Calculated properties

crystal; method; remark; result
silicon (110) with a cubic zinc sulfide (110) overlayer; r²SCAN+rVV10; -; "work of separation 2.09 J/m²; shortest distance across 2.25 Å; interface dipole -0.344 eV"
KTbS2 (10-11) with a hexagonal cobalt (10-10) overlayer; r²SCAN+rVV10; this method failed a lab check: work of separation; work of separation 1.12 J/m²